- Ti2Cr2C3(001) slab (#12), 4.8 Å film: PBEsol+DMFT m*/m_band 1.396